Formula	Space group	Functional	ΔH_f [eV atom⁻¹]
Ba5PtTlGa	Fmmm	DFT (PBE)	-0.44